{"compound": "dissociation of an isolated C2H molecule into C2 and H⁻ upon capture of a free electron", "system": "parent molecule: ethynyl radical", "method": "ωB97M-V//ωB97X-D3(BJ)", "remark": "not checked against measurements", "thermochemical threshold energy at 0 K [eV]": 4.18}
{"compound": "B2 AuZn", "space_group": "Pm-3m, #221", "method": "r2SCAN + Boltzmann transport", "remark": "this method missed its lab check; the phonons aren't converged; the lattice has imaginary phonons at 295 K in one or more functionals", "phonon-limited resistivity at 295 K [μΩ cm]": 10.5, "phonon-limited resistivity at 373 K [μΩ cm]": 13.3, "phonon-limited resistivity at 673 K [μΩ cm]": 23.9}